{"compound": "Ge3TeSe2", "space_group": "P3m1", "method": "an optimally tuned hybrid (PBE-based)", "tuned short-range exact-exchange admixture [%]": 21.2, "⟨r²⟩ − ⟨r⟩² of the Wannier function used for tuning [Å²]": 3.42}
{"compound": "Ca-Hf-Pt compound CaHfPt2", "space_group": "Fm-3m", "method": "r²SCAN with the coupling to phonons", "electronic specific heat coefficient γ calculated with r2SCAN [mJ/(mol K²)]": 7.93}
{"compound": "ZnSnSbP", "space_group": "Cc", "method": "HSEsol", "V/N [Å3/atom]": 26.0}
{"compound": "iron niobium selenide FeNb3Se6", "space_group": "P6322", "method": "r2SCAN", "formation energy [eV per atom]": -0.93}
{"compound": "W-Mo compound W6Mo", "space_group": "R-3", "system": "(11-20) surface", "method": "r2SCAN", "WF [eV]": 4.37}
{"compound": "hafnium titanium oxide Hf2TiO6", "space_group": "P42/mnm", "method": "r2SCAN", "r2SCAN electronic dielectric constant": 5.13}
{"compound": "ZrSi2 (zirconium disilicide)", "space_group": "Fddd", "method": "r2SCAN", "ρ [g/cm3]": 4.92, "formation energy with respect to competing phases [meV atom⁻¹]": 131, "crystal binding energy relative to isolated atoms [eV per atom]": 5.53, "total density of states (TDOS) at EF [per eV per atom]": 0.32, "measured": "ZrSi2 (orthorhombic, Cmcm): density = 4880 kg/m³"}
{"compound": "Al2SiTe", "space_group": "I-42d", "method": "r2SCAN", "aa component of the lattice thermal conductivity tensor at 300 K (BTE with r2SCAN force constants) [W/(m·K)]": 16.20, "lattice thermal conductivity along the b axis at 300 K (BTE, r2SCAN) [W/(m·K)]": 16.20, "κL along c at 300 K (r2SCAN-BTE) [W/(m·K)]": 14.81, "κ-weighted median phonon MFP (r2SCAN, BTE, 300 K) [nm]": 184.9, "isotopically pure average lattice thermal conductivity at 300 K (r2SCAN, BTE) [W/(m·K)]": 16.55, "τ_4ph⁻¹/τ_tot⁻¹ for heat-carrying modes (r2SCAN-BTE, T = 300 K) [%]": 7.7}
{"compound": "Cd4ZnO5", "space_group": "R3m", "method": "Boltzmann equation in r²SCAN", "ratio of maximum to minimum directional lattice thermal conductivity at 300 K from the Boltzmann transport equation with the r2SCAN functional": 1.63, "smallest principal value of the lattice thermal conductivity tensor at 300 K from the Boltzmann transport equation with r²SCAN [W/(m·K)]": 4.43, "mean relative phonon linewidth at 300 K (r2SCAN) [%]": 2.4, "r2SCAN BTE lattice thermal conductivity at 300 K, averaged over x, y and z [W/(m·K)]": 6.29}
{"compound": "Bi2Te2O7", "space_group": "C2/m", "method": "HSE06", "remark": "without LO-TO splitting", "highest optical phonon frequency at Γ [cm-1]": 748}
{"compound": "Ca-Tl compound CaTl3", "space_group": "Pm-3m", "method": "Eliashberg theory (on r²SCAN's linear response, with PBEsol's spin-orbit correction)", "λ⟨ω²⟩ [meV²]": 31, "logarithmic moment ω_log of the Eliashberg spectral function at the r2SCAN level, after any spin-orbit correction [meV]": 5.5}
{"compound": "Zr-Fe compound ZrFe3", "space_group": "R-3m", "system": "(10-17) surface", "method": "r2SCAN", "WF [eV]": 3.97}